r²SCAN predicts that the a-HfO2/crystalline MoW interface, with 7 interfacial O atoms per nm² (remark: a learned potential made the glass; this method failed its lab check) has an effective work function (EWF) of 4.148 eV.
r²SCAN gives the a-ZrO2/crystalline Ta3Ag interface (remark: a learned potential made the glass; this method failed its lab check) an effective work function (EWF) of 3.613 eV.
r²SCAN gives the a-HfO2/largely disordered Lu3Ru interface, with 7 interfacial O atoms per nm² (remark: a learned potential made the glass; this method failed its lab check) an effective work function (EWF) of 3.396 eV.
r²SCAN predicts that Sn3W on amorphous ZrO2 (remark: a learned potential made the glass; this method failed a lab check: effective work function on HfO₂) has an effective work function (EWF) of 4.272 eV.